Simulation summary

ordered Cd₀.₅Hg₀.₅S₀.₇₅Te₀.₂₅ (Pm) by Stillinger-Weber (force field) → polycrystalline shear modulus in the Voigt-Reuss-Hill approximation 27.03 GPa, VRH-averaged elastic modulus E 70.12 GPa, ω_max(Γ) of the simulation cell 358.9 cm^-1, Voigt-Reuss-Hill Poisson ratio ν_VRH 0.297, aggregate compressional wave velocity V_P 3.782 km/s, isotropic aggregate V_S 2.031 km/s
SrPbTeO₆ (P312) by MACE-MPA-0+D3(BJ) (machine-learned potential) → polycrystalline shear modulus in the Voigt-Reuss-Hill approximation 38.31 GPa, VRH-averaged elastic modulus E 99.24 GPa, elastic constant C11 188.4 GPa, elastic constant C12 103.2 GPa, elastic constant C13 38.66 GPa, elastic constant C33 83.64 GPa
PdCuMg₂ (P4/mmm) by hybrid DFT (HSE06) → polycrystalline shear modulus in the Voigt-Reuss-Hill approximation 33.03 GPa, VRH-averaged elastic modulus E 87.32 GPa, elastic constant C11 141.2 GPa, elastic constant C12 30.74 GPa, elastic constant C13 71.94 GPa, elastic constant C33 104.0 GPa
Al₃PAsSb (Cm) by DFT-PBEsol → polycrystalline shear modulus in the Voigt-Reuss-Hill approximation 36.97 GPa, VRH-averaged elastic modulus E 94.13 GPa, Voigt-Reuss-Hill Poisson ratio ν_VRH 0.273, H_V (empirical estimate) 5.582 GPa, aggregate compressional wave velocity V_P 5.764 km/s